Co6PtNi [C2/m], +1.2% uniaxial strain along [100] by PET-OMat-S (machine-learned potential) => energy relative to the unstrained structure 1.021 meV per atom, uniaxial stress (tension positive) 2.337 GPa
Mg4PdPt2 [R-3m] by MACE-MPA-0 (machine-learned potential) => G_Hill 36.92 GPa, aggregate Young's modulus Y (VRH) 96.08 GPa, second-order elastic constant C11 134.6 GPa, second-order elastic constant C12 61.73 GPa, second-order elastic constant C13 50.78 GPa, second-order elastic constant C33 130.4 GPa
Ni3As2SnP5 [P21/m] by GGA-PBE => lattice parameter along the a axis 6.190 Å, lattice parameter b 10.26 Å, unit cell dimension c 6.358 Å, conventional-cell β 109.8 degrees
LaMnPtGe2 [I-4m2], -1% biaxial strain in the (001) plane by mBEEF => magnetic moment 0.00 μB per atom
BaSrGe2Se4 [P2/m], on the lattice of BaSrSn2Se4 by GLLB-SC (remark: doubtful) => hole effective mass (harmonic mean over directions) 0.723 m_0
Y5Lu3Sb8 [R-3m] by MACE-MPA-0 (machine-learned potential) => G_Hill 35.54 GPa, aggregate Young's modulus Y (VRH) 88.91 GPa, second-order elastic constant C11 104.2 GPa, second-order elastic constant C12 31.02 GPa, second-order elastic constant C13 43.21 GPa, second-order elastic constant C33 91.88 GPa
In2Ti2O7 [C2/m], +1% biaxial strain in the (001) plane by BLYP => calculated E_gap 3.23 eV
tin carbide [R3m] by HSE => calculated direct band gap 1.643 eV
InGa2 [I4/mmm] by r²SCAN => second-order elastic constant C44 4.19 GPa
CAl4Cl6O [R3m], at 0.5 GPa by HSE06+D3 => mean atomic volume 26.1 Å^3/atom
Ag2CrS2F [P-3m1], spins up-up-down-down by GGA-PBEsol => mean nearest-neighbour (NN) spacing 2.439 Å
Fe5CoPt6 [Immm] by r²SCAN => magnetic moment 1.69 μB per atom
monoclinic indium niobate, +1% uniaxial strain along [010] by G0W0+BSE => median optical transition energy E_med 8.148 eV
BaCaAg2As2 [P-3m1], +1.5% uniaxial strain along [11-20] by GW (G₀W₀@HSE06) => calculated E_gap 0.42 eV
Pd2TeSeO6 [Cm], +1% uniaxial strain along [010] by PBE0 => calculated E_gap 3.38 eV
VHf2SSe5 [Cm] by MS-PBEl (remark: doubtful: it includes the strain energy of another functional's geometry) => ΔH_f -1.11 eV atom⁻¹